Formula; Space group; Case; Method; Enthalpy relative to the P4mm phase [meV per atom]
Ti2BiNaO6; Cmm2, orthorhombic; 4 GPa; LDA; 0.030